CaAu3Si2 in C2/m was studied in r²SCAN, where its N(EF) including spin-orbit coupling equals 0.34 per eV per atom.

Ba2CaYCo8O14 in P1, #1 was studied in r2SCAN+U, where its occupation n_2p per O atom equals 5.2 and its occupied O 2p band centre relative to the VBM equals -3.23 eV.

Within r2SCAN+rVV10, C7H9ClO3 in P2_1, #4 is found to have a computed minimum direct energy gap of 3.22 eV.

Cs2Mo15S19 in R-3c was studied in r²SCAN, where its density of states at the Fermi level equals 0.40 per eV per atom.

RbPSe3 in P3121 was studied in r2SCAN+rVV10 shifted to the HSE06 gap, where its computed E_onset − Eg equals 0.47 eV, its absorption threshold for vertical transitions at α = 10 μm⁻¹ equals 2.94 eV, its absorption coefficient at 589 nm from direct transitions equals 0.25 per μm and its ideal PCE at 0.5 μm absorber thickness (direct transitions only) equals 14.2 %.

Ba2GeS4 in P2_1/m, #11 was studied in r2SCAN+rVV10, where its B/G equals 1.87, its longitudinal sound velocity vL equals 3.79 km s⁻¹, its shear sound velocity equals 2.12 km s⁻¹, its Debye sound velocity vD equals 2.36 km s⁻¹, its ΘD equals 233 K and its minimum phonon thermal conductivity equals 0.49 W m-1 K-1.

Fe3Ni2 in P4/mmm, #123 was studied in r²SCAN, where its ε1 at 633 nm equals -3.9 and its imaginary permittivity ε″ at 633 nm equals 29.

Within r²SCAN, Ca2BiSbO6 in P2_1/m, #11 is found to have a mean Ca Bader volume of 12.1 Å^3, a mean Bi Bader volume of 17.1 Å^3, a mean Sb Bader volume of 9.6 Å^3 and a mean O Bader volume of 14.4 Å^3.